{"formula": "TeSe5", "sg": "P1", "xc": "r2SCAN meta-GGA", "remark": "doubtful: it includes the strain energy of another functional's geometry", "ΔH_mix from the P3121 end members Te and Se [meV atom⁻¹]": -2.007}
{"formula": "TeSe", "sg": "P2", "xc": "HSE06+D3(BJ)", "remark": "doubtful: it includes the strain energy of another functional's geometry", "ΔH_mix from the P3121 end members Te and Se [meV atom⁻¹]": 12.48}
{"formula": "Te5Se", "sg": "P1", "xc": "DFT (PBE)", "ΔH_mix from the P3121 end members Te and Se [meV atom⁻¹]": -1.170}